Simulation summary

BaMn(SeO4)2 (R-3, no. 148) by r2SCAN+U → single-axis rms displacement u_rms (Ba, 298 K) 0.110 Å, single-axis rms displacement u_rms (Mn, 298 K) 0.097 Å, single-axis rms displacement u_rms (Se, 298 K) 0.088 Å, single-axis rms displacement u_rms (O, 298 K) 0.117 Å